Simulation summary

Zr3PtNiAgAl3 [P-62m]
functional: HISS
remark: doubtful: it includes the strain energy of another functional's geometry
ΔE vs. P6̄ order: -7.100 meV atom⁻¹